DFT results

Task: estimate the r2SCAN+rVV10 result for a shorted capacitor of polar (Pca21) Hf0.5Zr0.5O2 (001) between O-ended RuO2(100) electrodes (8 cation planes thick, ordered alloy, rutile RuO2 strained to fit the film, abrupt single-domain model, polarization counted from cubic fluorite, with 1/2 O removed and 1/2 N added for each outermost cation at its top interface, polarized away from the top interface, at the interface that the polarization points toward) (remark: not checked against measurements; an electrode reconstructed; the film reconstructed here).
Answer: density of atomic contacts across the interface between film-side Zr and electrode-side Ru 7.6 per nm², closest Zr(film)···Ru(electrode) contact 2.93 Å and average contact length d_avg from zirconium in the film to ruthenium in the electrode 3.22 Å